Calculated properties

r2SCAN+rVV10 predicts that a cluster of 3 Cu atoms on W(110) precovered with 0.5 ML of O at threefold sites in a (2×1) pattern (most stable structure that is 3D or stands on the surface) has a shortest intracluster Cu–Cu distance of 2.32 Å, a nearest-neighbour distance to surface W of 2.55 Å, a cluster net charge from Bader analysis of -0.09 e, a net spin magnetisation of the cluster by Hirshfeld partitioning of 0.0 μB and a cluster/support interaction energy with the isolated cluster kept at its adsorbed geometry (positive for attraction) of 5.42 eV. r2SCAN+rVV10 predicts that an adsorbed copper cluster of 2 atoms on clean GaN(10-10) (lowest-energy structure lying parallel to the surface) (remark: the flat form isn't level) has a shortest intracluster Cu–Cu distance of 2.26 Å, a nearest-neighbour distance to surface N of 1.89 Å, a cluster net charge from Bader analysis of 0.22 e, a net spin magnetisation of the cluster by Hirshfeld partitioning of 0.0 μB and a cluster/support interaction energy with the isolated cluster kept at its adsorbed geometry (positive for attraction) of 3.53 eV. PBEsol gives an adsorbed copper cluster of 2 atoms on clean RuO2(110) (most stable structure that is 3D or stands on the surface) (remark: the slab's magnetism may be an artefact) a shortest intracluster Cu–Cu distance of 2.23 Å, a nearest-neighbour distance to surface O of 1.93 Å, a cluster net charge from Bader analysis of 0.54 e, a net spin magnetisation of the cluster by Hirshfeld partitioning of 0.0 μB and a cluster/support interaction energy with the isolated cluster kept at its adsorbed geometry (positive for attraction) of 1.84 eV. r2SCAN+rVV10 predicts that copper cluster containing 3 atoms, supported on platinum(111) (most stable structure that is 3D or stands on the surface) (remark: the program warned about an electronic state) has a shortest intracluster Cu–Cu distance of 2.30 Å, a nearest-neighbour distance to surface Pt of 2.50 Å, a cluster net charge from Bader analysis of 0.58 e, a net spin magnetisation of the cluster by Hirshfeld partitioning of 0.0 μB and a cluster/support interaction energy with the isolated cluster kept at its adsorbed geometry (positive for attraction) of 6.18 eV. r2SCAN+rVV10 gives Cu_4 supported on non-terminated Ge(100) with a p(2×2) buckled-dimer structure (lowest-energy structure lying parallel to the surface) a shortest intracluster Cu–Cu distance of 2.39 Å, a nearest-neighbour distance to surface Ge of 2.42 Å, a cluster net charge from Bader analysis of 0.42 e, a net spin magnetisation of the cluster by Hirshfeld partitioning of 0.0 μB and a cluster/support interaction energy with the isolated cluster kept at its adsorbed geometry (positive for attraction) of 7.04 eV. r2SCAN+rVV10 gives copper cluster containing 3 atoms, supported on tantalum(110) (lowest-energy structure lying parallel to the surface) a shortest intracluster Cu–Cu distance of 2.60 Å, a nearest-neighbour distance to surface Ta of 2.55 Å, a cluster net charge from Bader analysis of -1.27 e, a net spin magnetisation of the cluster by Hirshfeld partitioning of 0.0 μB and a cluster/support interaction energy with the isolated cluster kept at its adsorbed geometry (positive for attraction) of 9.61 eV. r2SCAN+rVV10 predicts that an adsorbed Cu 5-mer on clean rutile-type TiO2(110) (lowest-energy structure lying parallel to the surface) (remark: depends on the slab's thickness) has a shortest intracluster Cu–Cu distance of 2.32 Å, a nearest-neighbour distance to surface O of 2.01 Å, a cluster net charge from Bader analysis of 1.17 e, a net spin magnetisation of the cluster by Hirshfeld partitioning of 0.0 μB and a cluster/support interaction energy with the isolated cluster kept at its adsorbed geometry (positive for attraction) of 6.00 eV. r2SCAN+rVV10 predicts that Cu_5 supported on α-cristobalite SiO2(101) at a surface NH2 coverage of 4.9 nm⁻² (lowest-energy structure lying parallel to the surface) (remark: may include a change of the surface itself; the surface is metastable, as it has a lower form; the flat form isn't level) has a shortest intracluster Cu–Cu distance of 2.29 Å, a nearest-neighbour distance to surface N of 2.01 Å, a cluster net charge from Bader analysis of -0.09 e, a net spin magnetisation of the cluster by Hirshfeld partitioning of 0.9 μB and a cluster/support interaction energy with the isolated cluster kept at its adsorbed geometry (positive for attraction) of 2.24 eV. PBEsol gives copper cluster containing 6 atoms, supported on rhodium(111) (lowest-energy structure lying parallel to the surface) a shortest intracluster Cu–Cu distance of 2.50 Å, a nearest-neighbour distance to surface Rh of 2.47 Å, a cluster net charge from Bader analysis of 0.55 e, a net spin magnetisation of the cluster by Hirshfeld partitioning of 0.0 μB and a cluster/support interaction energy with the isolated cluster kept at its adsorbed geometry (positive for attraction) of 10.93 eV. r2SCAN+rVV10 gives Cu3 supported on H-capped Si(111), with a single H atom per top-layer Si atom (lowest-energy structure lying parallel to the surface) a shortest intracluster Cu–Cu distance of 2.27 Å, a nearest-neighbour distance to surface H of 1.57 Å, a cluster net charge from Bader analysis of 0.09 e, a net spin magnetisation of the cluster by Hirshfeld partitioning of 0.4 μB and a cluster/support interaction energy with the isolated cluster kept at its adsorbed geometry (positive for attraction) of 2.94 eV. r2SCAN+rVV10 predicts that copper cluster containing 5 atoms, supported on aluminum(111) (lowest-energy structure lying parallel to the surface) has a shortest intracluster Cu–Cu distance of 2.45 Å, a nearest-neighbour distance to surface Al of 2.38 Å, a net spin magnetisation of the cluster by Hirshfeld partitioning of 0.0 μB and a cluster/support interaction energy with the isolated cluster kept at its adsorbed geometry (positive for attraction) of 9.21 eV. PBEsol gives copper cluster (n = 3) on a bare TiN(111) substrate with an titanium-terminated surface (lowest-energy structure lying parallel to the surface) (remark: the slab's magnetism may be an artefact) a shortest intracluster Cu–Cu distance of 2.57 Å, a nearest-neighbour distance to surface Ti of 2.52 Å, a cluster net charge from Bader analysis of -1.73 e, a net spin magnetisation of the cluster by Hirshfeld partitioning of 0.0 μB and a cluster/support interaction energy with the isolated cluster kept at its adsorbed geometry (positive for attraction) of 8.50 eV. r2SCAN+rVV10 predicts that a 4-atom Cu cluster on bare bixbyite In2O3(111) (lowest-energy structure lying parallel to the surface) has a shortest intracluster Cu–Cu distance of 2.31 Å, a nearest-neighbour distance to surface O of 1.86 Å, a cluster net charge from Bader analysis of 1.09 e, a net spin magnetisation of the cluster by Hirshfeld partitioning of 0.0 μB and a cluster/support interaction energy with the isolated cluster kept at its adsorbed geometry (positive for attraction) of 5.12 eV. r2SCAN+rVV10 predicts that Cu_6 supported on the 0.25 ML (2×2) phase of hcp-bound O on Ru(0001) (lowest-energy structure lying parallel to the surface) (remark: the slab's magnetism may be an artefact) has a shortest intracluster Cu–Cu distance of 2.38 Å, a nearest-neighbour distance to surface O of 1.97 Å, a cluster net charge from Bader analysis of 1.27 e, a net spin magnetisation of the cluster by Hirshfeld partitioning of 0.0 μB and a cluster/support interaction energy with the isolated cluster kept at its adsorbed geometry (positive for attraction) of 10.72 eV. r2SCAN+rVV10 gives copper cluster containing 2 atoms, supported on molybdenum(110) (lowest-energy structure lying parallel to the surface) a shortest intracluster Cu–Cu distance of 2.49 Å, a nearest-neighbour distance to surface Mo of 2.49 Å, a cluster net charge from Bader analysis of -0.53 e, a net spin magnetisation of the cluster by Hirshfeld partitioning of 0.0 μB and a cluster/support interaction energy with the isolated cluster kept at its adsorbed geometry (positive for attraction) of 5.82 eV. r2SCAN+rVV10 predicts that an adsorbed copper cluster of 6 atoms on clean MgO(100) (lowest-energy structure lying parallel to the surface) (remark: the flat form isn't level) has a shortest intracluster Cu–Cu distance of 2.31 Å, a nearest-neighbour distance to surface O of 1.99 Å, a cluster net charge from Bader analysis of -0.36 e, a net spin magnetisation of the cluster by Hirshfeld partitioning of 0.0 μB and a cluster/support interaction energy with the isolated cluster kept at its adsorbed geometry (positive for attraction) of 3.27 eV. r2SCAN+rVV10 gives a 2-atom Cu cluster on hydroxylated α-Al2O3(0001), with 15.3 bridging OH per nm² (most stable structure that is 3D or stands on the surface) a shortest intracluster Cu–Cu distance of 2.20 Å, a nearest-neighbour distance to surface O of 1.92 Å, a cluster net charge from Bader analysis of -0.04 e, a net spin magnetisation of the cluster by Hirshfeld partitioning of 0.0 μB and a cluster/support interaction energy with the isolated cluster kept at its adsorbed geometry (positive for attraction) of 1.63 eV. r2SCAN+rVV10 predicts that Cu_5 cluster on monolayer WS2 (most stable structure that is 3D or stands on the surface) has a shortest intracluster Cu–Cu distance of 2.31 Å, a nearest-neighbour distance to surface S of 2.15 Å, a cluster net charge from Bader analysis of 0.42 e, a net spin magnetisation of the cluster by Hirshfeld partitioning of 0.7 μB and a cluster/support interaction energy with the isolated cluster kept at its adsorbed geometry (positive for attraction) of 3.04 eV. PBEsol predicts that an adsorbed copper cluster of 2 atoms on clean RuAl(110) (lowest-energy structure lying parallel to the surface) has a shortest intracluster Cu–Cu distance of 2.67 Å, a nearest-neighbour distance to surface Ru of 2.37 Å, a cluster net charge from Bader analysis of -0.19 e, a net spin magnetisation of the cluster by Hirshfeld partitioning of 0.0 μB and a cluster/support interaction energy with the isolated cluster kept at its adsorbed geometry (positive for attraction) of 5.41 eV. r2SCAN+rVV10 gives the Cu_n cluster (n = 5) on Si0.5Ge0.5(100)-(2×1) precovered with one H per dimerized surface atom (lowest-energy structure lying parallel to the surface) a shortest intracluster Cu–Cu distance of 2.34 Å, a nearest-neighbour distance to surface H of 1.63 Å, a cluster net charge from Bader analysis of 0.19 e, a net spin magnetisation of the cluster by Hirshfeld partitioning of 0.0 μB and a cluster/support interaction energy with the isolated cluster kept at its adsorbed geometry (positive for attraction) of 5.02 eV. r2SCAN+rVV10 predicts that Cu_4 cluster on monolayer MoS2 (lowest-energy structure lying parallel to the surface) has a shortest intracluster Cu–Cu distance of 2.27 Å, a nearest-neighbour distance to surface S of 2.18 Å, a cluster net charge from Bader analysis of 0.61 e, a net spin magnetisation of the cluster by Hirshfeld partitioning of 0.0 μB and a cluster/support interaction energy with the isolated cluster kept at its adsorbed geometry (positive for attraction) of 2.91 eV. r2SCAN+rVV10 gives a 4-atom Cu cluster on bare monoclinic HfO2(-111) (lowest heaped or upright form) a shortest intracluster Cu–Cu distance of 2.25 Å, a nearest-neighbour distance to surface O of 1.86 Å, a cluster net charge from Bader analysis of 0.14 e, a net spin magnetisation of the cluster by Hirshfeld partitioning of 0.0 μB and a cluster/support interaction energy with the isolated cluster kept at its adsorbed geometry (positive for attraction) of 4.31 eV. r2SCAN+rVV10 gives Cu_4 cluster on monolayer MoSe2 (most stable structure that is 3D or stands on the surface) a shortest intracluster Cu–Cu distance of 2.25 Å, a nearest-neighbour distance to surface Se of 2.27 Å, a cluster net charge from Bader analysis of 0.34 e, a net spin magnetisation of the cluster by Hirshfeld partitioning of 0.0 μB and a cluster/support interaction energy with the isolated cluster kept at its adsorbed geometry (positive for attraction) of 2.59 eV. r2SCAN+rVV10 gives an adsorbed copper cluster of 2 atoms on clean ZrN(100) (lowest-energy structure lying parallel to the surface) a shortest intracluster Cu–Cu distance of 2.31 Å, a nearest-neighbour distance to surface N of 1.94 Å, a cluster net charge from Bader analysis of -0.44 e, a net spin magnetisation of the cluster by Hirshfeld partitioning of 0.0 μB and a cluster/support interaction energy with the isolated cluster kept at its adsorbed geometry (positive for attraction) of 3.50 eV.